Simulation summary

- a-ITZO (In:Zn:Sn = 42:33:25): r2SCAN+rVV10 (remark: a learned potential made the glass) density 6.515 g/cm³, Young's modulus 108.984 GPa, mean coordination of the cations 5.272, mean bond length 2.088 Å, formation energy -1.717 eV/atom
- a-WO3, Ti interstitial defect (Ti_i), site-to-site average: HSE06 (remark: this method missed its lab check; a learned potential made the glass) vertical level above valence band (charge +3 to +4) 1.19 eV, vertical level below conduction band (charge +3 to +4) 2.54 eV
- amorphous Si35Ge31Se34: r2SCAN+rVV10 (remark: a learned potential made the glass) mean Born charge (Ge) 0.66 e, mean Born charge (Se) -1.67 e, mean Born charge (Si) 1.08 e
- amorphous La51Ti49 oxide: r2SCAN+rVV10 (remark: a learned potential made the glass) harmonic heat capacity (500 K) 0.506 J/(g K), harmonic heat capacity (600 K) 0.521 J/(g K)
- Fe-Co-Nb-Zr metallic glass (17 at.% Co, 13 at.% Nb and 5 at.% Zr, balance Fe): r2SCAN (remark: a learned potential made the glass; some cells are partly ordered) harmonic heat capacity (100 K) 0.229 J/(g K), harmonic heat capacity (150 K) 0.302 J/(g K), harmonic heat capacity (200 K) 0.338 J/(g K), harmonic heat capacity (250 K) 0.357 J/(g K), harmonic heat capacity (300 K) 0.368 J/(g K), harmonic heat capacity (400 K) 0.380 J/(g K)
- amorphous hafnium yttrium silicon oxide (Hf0.48Y0.33Si0.19O1.835): r2SCAN+rVV10 (remark: a learned potential made the glass; this method failed its lab check; its conductivities tend to be low) Allen-Feldman thermal conductivity (600 K) 0.882 W/(m K)
- amorphous InGaZnO4, Re on In's site, mean over sites: HSE06 (remark: this method missed its lab check; a learned potential made the glass; only 3 of 6 sites gave a value) vertical level above valence band (charge 0 to +1) 1.33 eV, vertical level below conduction band (charge 0 to +1) 1.42 eV
- a-Ge-Se-Ga (35 at.% Se and 25 at.% Ga, balance Ge): r2SCAN+rVV10 (remark: a learned potential made the glass) electronic dielectric constant 13.9, static dielectric constant 19.9